Calculated properties

amorphous In-Ga-Zn oxide (In:Ga:Zn = 1:3:6), Ga atom (bonded to 5 O; 3.46 Å from the defect) at an O vacancy (charge 0; the missing O was bonded to 4 Zn; nearest metals Zn at 1.6 Å, Zn at 1.8 Å, Zn at 1.9 Å, Zn at 2.6 Å and Ga at 3.5 Å); HSE06 on r²SCAN geometries (remark: such values missed their lab check; a learned potential made the glass); quadrupole coupling C_Q of ⁷¹Ga -7.7 MHz
interstitial Au atom in organosilicate glass (SiCOH) with 25% CH2 bridges, charge 0, mean over cells; r2SCAN meta-GGA (remark: the glass is a bond-switching model); Bader charge of Au (at the transition state of migration) -0.11 e; net spin moment (at the transition state of migration) 1 μB; distance from Au to its nearest atom (at the transition state of migration) 2.29 Å; strain energy of the glass (at the transition state of migration) 0.62 eV
chd adsorbed on Ru(0001) precovered with 11.8 F per nm², 1.02 nm² cell, chd: 1,3-cyclohexadiene; r²SCAN+rVV10//rev-vdW-DF2 (remark: the same calculation in rev-vdW-DF2 missed its lab check on clean surfaces; includes a transfer of charge that depends on the cell, and is probably overstated); adsorption energy (negative if bound) -1.24 eV
amorphous oxide with a metal composition of In:Ga:Zn = 2:1:3, O atom (bonded to 2 In and 1 Ga; 2.26 Å from the defect) at an O vacancy (charge +2; the missing O was bonded to 1 In, 1 Ga and 2 Zn; nearest metals Zn at 2.1 Å, Zn at 2.3 Å, In at 2.4 Å, Ga at 2.4 Å and Zn at 3.3 Å); r2SCAN meta-GGA (remark: not checked against measurements; a learned potential made the glass; without the cell's charged background, about 0.2 eV higher per unit of positive charge; with the core hole its sign may differ); initial-state O 1s binding-energy shift (relative to its element's mean in the defect-free film) 0.35 eV; initial-state O 1s binding-energy shift (relative to the same atom without the defect) 0.89 eV
free-standing (10-10) film of hexagonal La2O3, space group P-3m1, 5 cation layers thick, indexed on a 3.9 × 3.9 × 6.1 Å cell, bare; HSE06 on r²SCAN+rVV10 geometries (remark: not checked against measurements); surface energy (mean of both faces) 1.33 J/m2; energy relative to the bulk hexagonal (P-3m1) phase 397.9 meV per cation; magnitude of the difference between its faces' vacuum levels 0.03 eV
rhombohedral bismuth triselenide, potassium-on-bismuth substitution; DD-RSH-CAM (remark: spin-orbit coupling matters here, and is left out; this method missed its lab check); transition level above valence band (0/-2) 0.14 eV; transition level below conduction band (0/-2) 0.61 eV
additional He atom in a-TaN, in one cell, at the most stable site, with nearby atoms N 2.36, N 2.40, N 2.48, N 2.53, N 2.57, N 2.63, Ta 2.81, Ta 2.81, Ta 2.89, Ta 3.00, Ta 3.08, Ta 3.13, Ta 3.22, Ta 3.36, Ta 3.36, Ta 3.37 Å away, without zero-point energy; r2SCAN meta-GGA (remark: not checked against measurements; a learned potential made the glass); solution energy at the most stable site (per atom, from He gas) 0.56 eV
gas-phase abstraction from Si(CH3)4 by NH2 to form Si(CH2)(CH3)3 and NH3; transition-state theory with Eckart tunneling on PW6B95-D3(BJ)//ωB97X-D3(BJ); log10 of the rate constant in cm³ molecule⁻¹ s⁻¹ (100 °C, high-pressure limit) -15.2; log10 of the rate constant in cm³ molecule⁻¹ s⁻¹ (200 °C, high-pressure limit) -14.7; log10 of the rate constant in cm³ molecule⁻¹ s⁻¹ (300 °C, high-pressure limit) -14.3; log10 of the rate constant in cm³ molecule⁻¹ s⁻¹ (400 °C, high-pressure limit) -14.0
amorphous In-Zn oxide (In:Zn = 2:1), In atom (bonded to 5 O; 3.71 Å from the defect) at an O vacancy holding one H (charge -1; as H on metal; the missing O was bonded to 2 In and 2 Zn; nearest metals Zn at 2.1 Å, Zn at 2.2 Å, In at 2.5 Å, In at 2.5 Å and In at 3.2 Å); HSE06 on r²SCAN geometries (remark: such values missed their lab check, which had only other elements; a learned potential made the glass; the structure isn't a minimum in HSE06; it may ionize in a larger cell; metals trap two of the electrons, and in HSE06 such forms are almost never as stable as charge +1; includes a lasting rearrangement of the glass); quadrupole coupling C_Q of ¹¹⁵In 156 MHz
reaction Si3H8* → SiH3SiH2SiH2* + H* on Si-terminated NiSi2(111) precovered with 5.2 CH2CHCH2 per nm², 1.15 nm² cell; harmonic transition-state theory on optB88-vdW//rev-vdW-DF2 (remark: the same calculation in rev-vdW-DF2 missed its lab check on clean surfaces' barriers; the layer has a lower arrangement that the search missed; the surface itself rearranges; the search may have missed a lower arrangement of the layer; the barrier may be too low, as DFT didn't follow the whole path); log10 of the reaction probability per collision from the gas (300 °C, if the layer doesn't block it) -16.8
(101) face of α-cristobalite SiO2, hydroxylated with 4.9 single silanols per nm², then loaded with 2.5 HF per nm², one impact of a neutral 25 eV Ar atom, incident along the normal, on a line that passes 1.30 Å from O 1.1 Å below the top and 0.26 Å from Si 2.1 Å below the top, slab at 0 K, depths below the host's highest atom, negative above it; r²SCAN molecular dynamics (remark: one trajectory, not a mean); distance from the projectile to its nearest atom (at 1.2 fs) 3.35 Å; distance from the projectile to its nearest atom (at 7.1 fs) 2.93 Å; distance from the projectile to its nearest atom (at 13 fs) 2.62 Å; distance from the projectile to its nearest atom (at 18.9 fs) 2.47 Å; distance from the projectile to its nearest atom (at 24.9 fs) 2.37 Å; distance from the projectile to its nearest atom (at 30.9 fs) 1.92 Å
an interstitial O2 molecule in amorphous In-Ga-Zn oxide (In:Ga:Zn = 2:1:2), charge 0, as a triplet O2 molecule, with O bonded to no metal, and O bonded to no metal; r2SCAN meta-GGA (remark: a learned potential made the glass); O-O bond length 1.212 Å; highest harmonic wavenumber of the defect's atoms, with the host held 1524 cm-1; mean Bader charge of that O -0.07 e
clean (10-10) surface of wurtzite ZnO, surface O atom (bonded to H and 3 Zn; level with the adsorbate-free surface's top heavy atom) beside reacted HBr (split into Br (on Zn) and H (on O)), coverage 0.75 per nm²; HSE06 ΔSCF on r²SCAN+rVV10 geometries (remark: its lab check passed, but had no case like this; other products may be lower); core-level O 1s binding energy (from the vacuum level of the adsorbate-free surface, calibrated to one measured line) 537.52 eV; core-level O 1s binding-energy shift (relative to the substrate's own line) 2.15 eV
Ta2C (space group P-3m1), B trapped at a vacancy of C, B next to 6 Ta, including the vacancy's formation, B taken from B2H6 with release of H2, removed C referred to the pure element; r2SCAN meta-GGA (remark: not checked against measurements); solution energy (without zero-point energy) 0.72 eV; solution energy (with zero-point energy) 0.41 eV
orthorhombic tritantalum pentanitride, manganese-on-tantalum substitution, on the 8f site with 6 N neighbours at a mean 2.09 Å; r²SCAN with HSE06 band edges (remark: a lower state may be missing; such peaks were too low in GaN; this method missed its lab check on levels); emission peak if radiative (hole capture at charge -2) 1.20 eV
N substituting for O at the (-111) twin boundary in monoclinic HfO2, substituting on the most open O site, charge -1, one solute atom per 1.32 nm²; r2SCAN meta-GGA (remark: not checked against measurements; no finite-size charge correction; the two grains differ in potential); segregation energy from a substitutional site in bulk HfO2 (negative if bound) 0.15 eV
Ir(111), with a quarter layer of O in fcc hollows (2×2), band of the Ru-C stretch of CH bonded to two C and Ru (mixed with the skeletal bend at C bonded to three C and Ru; skeletal bend at CH bonded to two C and Ru; 5 modes per cell) at the reacting site after the step Ru(EtCp)2 → C14H17Ru* + H* (Ru(EtCp)2 dissociates at a C-H bond of an ethyl's CH3), 1.0 nm² cell; DFT (PBEsol) (remark: the product may have lower forms); mean length of the stretching bonds 2.165 Å
ordered ZnSe0.25S0.75 (space group P-43m, no. 215), iridium-on-zinc substitution, an ordered alloy; DD-RSH-CAM; zero phonon line (electron capture at charge +1) 2.59 eV; relaxation energy (electron capture at charge +1) 0.43 eV; mean phonon energy (electron capture at charge +1) 33 meV; lower bound on the Huang Rhys factor (electron capture at charge +1) 13.1; classical barrier to nonradiative capture (electron capture at charge +1) 2.72 eV; emission peak if radiative (electron capture at charge +1) 2.16 eV
β-Ga2O3 (space group C2/m), In on Ga's site next to Li on Ga's site, charge -1, spin 1/2, on the Ga site with 4 O at a mean 1.84 Å and the Ga site with 6 O at a mean 2.00 Å, about C1 symmetry, nucleus: In with 6 O at 2.06 to 2.21 Å, part of the defect, 2.17 Å from the atom with the most spin; DD-PBE0 on HSE06 geometries; quadrupole coupling eQVzz/h of ¹¹⁵In 167 MHz; net spin on the atom (in its Voronoi cell) -0.004 electrons
single Sn atom adsorbed on Pt(100); r²SCAN+rVV10; distance to the nearest Pt atom (at the easiest hop's saddle) 2.55 Å; height above the clean surface's outermost atom (at the easiest hop's saddle) 2.17 Å; Bader charge (at the easiest hop's saddle) 0.82 e; magnitude of its Hirshfeld spin moment (at the easiest hop's saddle) 0.00 μB
bare Cu(110), band of the rock of CH3 bonded to N (the highest in wavenumber of 4 such; one mode per cell) at the reacting site after the step SiMe3(NMe2) → SiMe3* + NMe2*, 1.1 nm² cell; r²SCAN+rVV10 (remark: not checked against measurements; the product may have lower forms); infrared intensity (per cell, field normal to the surface) 1.1 km/mol
amorphous-phase GeSe2, one NH3 molecule, at one cell's lowest site, centred 2.79 Å from the nearest atom of the undisturbed glass, closest contact N to Ge 1.99 Å; rev-vdW-DF2 on r²SCAN+rVV10 geometries (remark: not checked against measurements; a learned potential made the glass; bonds of the glass change); solution energy (from the free gas, negative if bound) -0.89 eV
amorphous In-Ga oxide (In:Ga = 1:2), O atom (of a hydroxyl; neighbours Ga at 2.00 Å (which has 5 O), In at 2.19 Å (5 O), In at 2.40 Å (6 O); H at 0.986 Å; 0.99 Å from the defect) at interstitial H (charge +1; as a hydroxyl; nearest metals Ga at 2.5 Å, In at 2.6 Å, Ga at 2.6 Å, In at 2.7 Å and In at 2.9 Å); LAK on r²SCAN geometries (remark: such values missed their lab check; a learned potential made the glass); quadrupole coupling C_Q of ¹⁷O -4.85 MHz; field-gradient asymmetry η 0.78
amorphous InGaZnO4 quenched at 3 K/ps, In atom (bonded to 5 O; 3.78 Å from the defect) at an O vacancy with one H 2.4 Å away (charge -1; as H on metal; the missing O was bonded to 2 Ga and 1 Zn; the metals nearest to the vacant site are Zn at 1.4 Å, Ga at 1.4 Å, Ga at 2.0 Å, Zn at 3.4 Å and Zn at 3.7 Å); r2SCAN meta-GGA (remark: such values missed their lab check, which had only other elements; a learned potential made the glass; it may ionize in a larger cell; metals trap two of the electrons, and in HSE06 such forms are almost never as stable as charge +1); quadrupole coupling C_Q of ¹¹⁵In -138 MHz; field-gradient asymmetry η 0.75